DFT results

SevenNet-l3i5 (machine-learned potential) gives Ca8Pd5AuZn2 in Fmm2 (Fmm2 chemical order, 17% hetero-pairs) an energy per atom referenced to the Fmm2-ordered phase with 33% unlike pairs of 4.031 meV per atom.